According to PBE+D3(BJ), As substituting for Te (site 3 of 6) in Bi3SbTe6 in Cm (1 in 18) has a substitution energy of 0.88 eV. At the PET-OMat-S (machine-learned potential) level, Cu substituting for Co in CoPtSi2 in Pmc21 (1 in 8) shows a substitution energy of 1.35 eV.